DFT results

We ran PBEsol+D3(BJ) on the Ga5PAs2Sb2(010) surface (Cm, no. 8) (8.2 Å slab) and found that its electron affinity is 3.9 eV.
When the K2TiBr4I2(001) surface (C2/m, no. 12) (12.5 Å slab) is calculated with MS0, the electron affinity is 4.4 eV.
We ran HSE06+D3(BJ) on a two-dimensional crystal of neptunium triiodide (Cmcm, no. 63) (2 monolayers) and found that its electron affinity is 3.8 eV.
We ran mBEEF on the Al3PAs2(10-10) surface (P63mc, no. 186) (10.3 Å slab) and found that its electron affinity is 3.9 eV.
When a two-dimensional crystal of Ga2Se5 (C2/m, no. 12) (2 monolayers) is calculated with LDA, the electron affinity is 4.2 eV.
When a two-dimensional crystal of Hf3Zr2Se10 (C2/m, no. 12) (2 monolayers) is calculated with HSE06+D3, the electron affinity is 5.0 eV.
We ran LDA+SOC on a sheet of Ge2SeTe (R3m) (1 layer) (remark: doubtful) and found that its electron affinity is 3.7 eV.
We ran r²SCAN on the GaAl4PSb4(100) surface (Imm2, no. 44) (8.5 Å slab) and found that its electron affinity is 4.1 eV.
When a sheet of In2SeS (P63mc) (2 layers) is calculated with HISS, the electron affinity is 4.2 eV.
We ran PBEsol on the KIrS2(11-20) surface (P-3m1, no. 164) (3.7 Å slab) and found that its electron affinity is 2.9 eV.
We ran LDA on the InAl2N3(010) surface (Cc, no. 9) (14.6 Å slab) and found that its electron affinity is 4.1 eV.
When the chromium antimony trisulfide(001) surface (Pnma, no. 62) (6.3 Å slab) is calculated with r²SCAN, the electron affinity is 3.9 eV.
When the (100) surface of FrGaSSe (P-1) (16.6 Å film) is calculated with HLE16, the electron affinity is 3.1 eV.
We ran PBEsol on the Fr2ThI6(10-10) surface (P-3m1, no. 164) (14.5 Å slab) and found that its electron affinity is 2.4 eV.
When the Ga4NP2As(010) surface (Cm, no. 8) (9.3 Å slab) is calculated with HSE12, the electron affinity is 3.8 eV.
We ran r²SCAN+D3(BJ) on the In2GaAsSb2(100) surface (I-4m2, no. 119) (6.6 Å slab) and found that its electron affinity is 4.5 eV.